First-principles data

## monoclinic hafnium oxide (P21/c, no. 14), Ti_Hf-V_O pair, charge 0, spin 1, on the O site with 3 Hf at a mean 2.08 Å, about C1 symmetry, nucleus: Hf with 7 O at 2.05 to 2.25 Å, 6.19 Å from the atom with the most spin
HSE06 results
site spin magnetisation (Voronoi-cell integration): 0.003 electrons
d-orbital spin population in the atom's PAW sphere: 0.002 electrons

## monolayer WS2 on a polar monolayer of CuInP2S6, 2×2 on 1×1 cells, the polar layer strained to fit, the polar layer's dipole away from WS2, which lies on its side without the Cu
r²SCAN+rVV10 results
remark: not checked against measurements
layer-layer binding energy: 15.49 meV/Å²
distance from the top atomic plane of the lower layer to the bottom atomic plane of the upper layer: 3.330 angstrom
electrostatic potential step ΔV (upper minus lower vacuum): -0.498 V
electron transfer to WS2 from the polar layer: -0.07 ×10¹² cm⁻²

## amorphous Ga-Zn oxide (Ga:Zn = 1:5), O atom (neighbours Zn at 1.98 Å (which has 3 O), Zn at 1.99 Å (4 O), Zn at 2.01 Å (4 O), Zn at 2.07 Å (4 O); 2.41 Å from the defect) at an O vacancy holding two H (charge +1; as two H on metals; the missing O was bonded to 2 Ga and 1 Zn; nearest metals Ga at 1.7 Å, Zn at 1.8 Å, Ga at 2.9 Å, Zn at 3.5 Å and Zn at 3.5 Å)
LAK on r²SCAN geometries results
remark: a learned potential made the glass; this form is never the stable one in HSE06
isotropic ¹⁷O hyperfine constant a_iso: -38.8 MHz
smallest-magnitude principal component of the oxygen-17 hyperfine interaction: -16.7 MHz
intermediate-magnitude ¹⁷O A-tensor principal component: -17.1 MHz
principal ¹⁷O HFCC (largest in magnitude): -82.7 MHz

## I-loss channel forming BBrI⁻ in DEA to gaseous BBrI2
r²SCAN-D4//ωB97X-D3(BJ) results
remark: not checked against measurements
0 K thermochemical threshold energy: 1.68 eV